First-principles data

Within PBEsol, the (100) surface of SrCaAg (space group I4mm) (7.6 Å film) is found to have a specific surface energy of 0.62 J m⁻². Within r2SCAN, the (100) facet of Mg2AuGaSe4 (magnesium gold gallium selenide) (space group I-42m) (film thickness 5.9 Å) is found to have an electron affinity (EA) of 4.22 eV. A neutral vacant aluminum site in Ti5AlSb2 (titanium aluminum antimonide) (space group C2/c) (relative to the pure elements, supercell of 32 atoms) was studied in r2SCAN+SOC (remark: doubtful: it includes the strain energy of another functional's geometry), where its E_f equals 3.41 eV. Within PBEsol, the Cd3Hg2STe4 (11-20) surface (space group R3m) (film thickness 4.5 Å) is found to have a specific surface energy of 0.18 J m⁻².